Simulation summary

At the r2SCAN meta-GGA level, a V(Sn) (q = 0) center (4-fold site) in Ba2Pd4AuSn3 (P-4m2) (calculated in a cell of 40 atoms) shows a density of states within about 0.4 eV of the Fermi level of 0.481 states/eV per atom.

According to N12, a Fe(Co) (q = 0) center in Hf2FeIr2CoGa2 (P-4m2) (calculated in a cell of 32 atoms) (remark: doubtful) has a density of states within about 0.4 eV of the Fermi level of 0.387 states/eV per atom, a spin polarisation near the Fermi level of 16.71 %, a net spin moment of the cell of 2.852 μB and a largest spin moment on one atom of 0.875 μB.

At the HSE06 hybrid DFT level, Y5Rh2Pd (Fmmm) shows a density of states within about 0.4 eV of the Fermi level of 0.680 states/eV per atom.

At the r2SCAN meta-GGA level, an Au(Ti) center (7-fold site) in Ti3B4 (C2/m) (1 in every 15 substituted) shows a density of states within about 0.4 eV of the Fermi level of 0.332 states/eV per atom.

At the OFR2 level, a Zn(Co) center (site 1 of 7) in FeCo7Pd4 (P3m1) (with 14.3% zinc) shows a density of states within about 0.4 eV of the Fermi level of 0.905 states/eV per atom, a spin polarisation near the Fermi level of -56.98 %, a net spin moment of the cell of 13.76 μB and a largest spin moment on one atom of 2.659 μB.

According to BLYP, Mg3Ag12Al (P4/mmm) has a density of states within about 0.4 eV of the Fermi level of 0.292 states/eV per atom.

According to HSE06 hybrid DFT, a Cu(Al) (q = 0) center in YCu3Al2 (Cmcm) (calculated in a cell of 24 atoms) has a density of states within about 0.4 eV of the Fermi level of 0.357 states/eV per atom.

At the optPBE-vdW level, barium disilicide (C2/m) (remark: doubtful: the average over energy may be far from the value at the Fermi level itself, and can even change the other way) shows a density of states within about 0.4 eV of the Fermi level of 0.404 states/eV per atom.